When surface-bound CH2CHCHC on (210)-oriented TiSi (silicon termination, axial lengths b < c < a) is calculated with rev-vdW-DF2, the adsorbate net charge from Bader charge analysis is -1.66 e, the adsorbate-induced work function change, one adsorbate per 0.97 nm² is -0.12 eV and the wavenumber of the stiffest harmonic adsorbate mode is 3103 cm⁻¹.

We ran r2SCAN + SOC + Boltzmann transport with a constant mean free path on L12 TaRh3 [Pm-3m, No. 221] (r2SCAN structure) (remark: the same calculation in r2SCAN missed its lab check) and found that its ordinary Hall coefficient for ωcτ ≪ 1 at 295 K (RH < 0 for electrons) is 1.01 ×10⁻¹⁰ m³/C.